Simulation summary

compound  symmetry  theory  remark  maximum zone-center phonon frequency (no LO-TO splitting) [1/cm]
SnPbAuBr₇  P1  PET-MAD-S 1.6 (machine-learned potential)  without LO-TO splitting  228
Ta₂WSnSe₈  P3m1  rVV10  without LO-TO splitting  264